Computed values

DFT (PBEsol) run on titanium nitride [Fm-3m], step edge parallel to [011] between (100) terraces, unreconstructed, one layer high, from the vicinal (5 -1 1) surface with terraces 7.4 Å wide, lowest-energy edge termination in PBEsol at midway chemical potentials, whose least coordinated atom is N with 3 neighbours, with 0.5 more N atoms per period than the crystal and its terraces would have, for the N atom with 3 neighbours within 2.53 Å finished: displacement Δz from the ideal bulk site along the outward normal of the vicinal surface = -0.14 angstrom, average bond length change relative to bulk = -8.4 %
DFT (PBEsol) run on nickel monoaluminide [Pm-3m], step (edge ∥ [010]) on the (100) surface (Al termination), unreconstructed, one layer high, from the vicinal (501) surface with terraces 14.3 Å wide, lowest-energy edge termination in PBEsol at midway chemical potentials, whose least coordinated atom is Al with 8 neighbours, with 0.5 fewer Al atoms per period than the crystal and its terraces would have, mean over the Ni atoms with 13 neighbours within 2.98 Å finished: displacement Δz from the ideal bulk site along the outward normal of the vicinal surface = 0.06 angstrom, average bond length change relative to bulk = 0.0 %, occupied d-band center relative to the Fermi level = -2.42 eV